With r2SCAN+rVV10, we obtain for ZrS2 (C2/m) (face: (1 0 0)) a {100} Wulff area fraction of 51 %.